Computed values

With r²SCAN, we obtain for interfacial S in the Ir(111)/Ti-TiN(111) coincidence interface (Ti-terminated TiN) (minimum-energy site, areal solute density 1/1.02 nm⁻², commensurate 16:13 surface cells, θ = 13.9°, ε(TiN) = 0.8%, 0.8%) (remark: an idealized interface, with no sites tried inside the TiN) a closest S-Ir separation at the solute atom of 2.23 Å, a closest S-Ti separation at the solute atom of 2.29 Å, a net Bader charge of the S solute of -0.75 e, a Hirshfeld-partitioned magnetic moment of solute S of 0.00 μ_B and a Voronoi cell volume of the S solute of 14.6 Å³.